With r2SCAN on HSE06 geometries, we obtain for a lanthanum substitutional on hafnium adjacent to a fluorine substitutional on oxygen in ordered Hf$_{0.5}$Zr$_{0.5}$O$_{2}$ [#7] (polar orthorhombic phase, Hf and Zr in alternate (001) planes, charge -1, spin 1/2, on the O site with 1 Hf and 2 Zr at a mean 2.11 Å, about C1 symmetry, nucleus: Zr with 6 O at 2.10 to 2.40 Å and 1 F at 2.16 Å, with the most spin) (remark: not checked against measurements) a ⁹¹Zr quadrupole coupling constant C$_{Q}$ of 23.1 MHz. Calculations on a manganese substitutional on zirconium in monoclinic zirconium oxide (charge +1, spin 2, about C1 symmetry, nucleus: Zr with 7 O at 2.04 to 2.28 Å, 3.14 Å from the atom with the most spin) with PBEsol on HSE06 geometries (remark: not checked against measurements) yield a ⁹¹Zr quadrupole coupling constant C$_{Q}$ of -21.2 MHz. With DD-PBE0 on HSE06 geometries, we obtain for P on Si's site next to a vacancy of Zr in ZrSiO4 [I41/amd] (charge 0, spin 1/2, about C1 symmetry, nucleus: Zr with 8 O at 1.97 to 2.38 Å, 2.38 Å from the atom with the most spin) (remark: this charge is never the stable one) a ⁹¹Zr quadrupole coupling constant C$_{Q}$ of -49.4 MHz and a net spin within the atom's Voronoi cell of -0.009 electrons. Calculations on zirconium at a substitutional site in cubic diamond (carbon) (charge -1, spin 1/2, about D2d symmetry, nucleus: Zr with 12 C at 1.93 to 2.60 Å, part of the defect and with the most spin) with HSE (remark: not checked against measurements) yield a ⁹¹Zr quadrupole coupling constant C$_{Q}$ of -21.3 MHz and a quadrupole asymmetry parameter of 0.00.